First-principles data

Formula & Symmetry & Functional & Mean distance from Ge to its 5 nearest neighbours [Å] & Mean distance from Sn to its 5 nearest neighbours [Å] \\
\hline
Sn3Pd2Mg2Sr2Ge & No. 5 & r²SCAN & 2.632 & 2.799 \\